Simulation summary

1. cubic In2O3, Be dopant on an In site (Be_{In}), C2-symmetry indium site, net defect charge +3, beryllium relaxes away from the substitutional position: r²SCAN Be self-force constant along the softest principal axis 10.3 eV/Å², on-site force constant of Be along the intermediate principal axis 14.4 eV/Å², Be self-force constant along the stiffest principal axis 18.0 eV/Å²